* orthorhombic MgGaF5 (No. 19): r2SCAN+SOC valence-band spin splitting 1 meV, spin splitting of the conduction band 0.00 meV
* cubic Cu7Sn (No. 225): r2SCAN heat of formation 0.1 eV/atom
* PaNBr (R-3m): HSE06 theoretical direct gap Eg^dir 0.88 eV, theoretical Eg (with SOC) 0.77 eV, theoretical direct gap Eg,dir with spin-orbit coupling included 0.81 eV
* Y12Pd6In (Im-3): r2SCAN unscreened Drude plasma frequency ħω_p 1.32 eV, lowest bulk plasmon energy 11.91 eV, plasmonic quality factor −ε1/ε2 at 633 nm 0.17, percentage of solar radiation absorbed by an opaque slab 43 %, visible transmittance T_vis at a film thickness of 10 nm 29 %, mean ε2 over 800–2500 nm (interband only, no Drude term) 39
* orthorhombic LaYRu2Zn (No. 44): r2SCAN elastic constant C11 131 GPa, elastic constant C12 103 GPa, elastic constant C13 60.6 GPa, elastic constant C22 178 GPa, elastic constant C23 67.7 GPa, elastic constant C33 150 GPa
* SrZrO2S (P4mm): r2SCAN energy separation between the two highest valence bands 0.00 eV
* tetragonal Ti3Zn2In (No. 123): r2SCAN electric field gradient Vzz at Zn -4.83 ×10²¹ V/m², ηQ(Zn) 0.00, magnitude of the Zn quadrupole coupling constant 14.3 MHz, highest Zn NQR frequency 4.28 MHz, electric field gradient Vzz at In -11.9 ×10²¹ V/m², ηQ(In) 0.00
* hexagonal ordered Sc2Ga0.5Al0.5N (No. 187): r2SCAN average Bader volume of Sc 10.7 Å^3, average Bader volume of Ga 27.0 Å^3, average Bader volume of Al 28.5 Å^3, average Bader volume of N 14.5 Å^3